First-principles data

According to DFT-HSE06, a magnesium dopant on a silicon site paired with a titanium dopant on a silicon site in 4H-SiC in P6<sub>3</sub>mc (4H polytype, charge 0, spin 1, on the quasi-cubic site of Si and the quasi-cubic site of Si, about C1 symmetry, nucleus: Si with 4 C at 1.84 to 1.88 Å, 3.78 Å from the atom with the most spin) (remark: the ground state is unsure; the isotropic part lacks core polarization) has a principal ²⁹Si hyperfine value (smallest in size) of 13.8 MHz, a principal ²⁹Si hyperfine value (middle in size) of 14.1 MHz and a principal ²⁹Si hyperfine value (largest in size) of 14.8 MHz.
According to DFT-HSE06, an osmium dopant on a silicon site in β-Si<sub>3</sub>N<sub>4</sub> (charge +2, spin 1, about Cs symmetry, nucleus: Si with 4 N at 1.70 to 1.78 Å, 2.96 Å from the atom with the most spin) (remark: the ground state is unsure; the isotropic part lacks core polarization) has a principal ²⁹Si hyperfine value (smallest in size) of -12.3 MHz, a principal ²⁹Si hyperfine value (middle in size) of -12.6 MHz and a principal ²⁹Si hyperfine value (largest in size) of -16.6 MHz.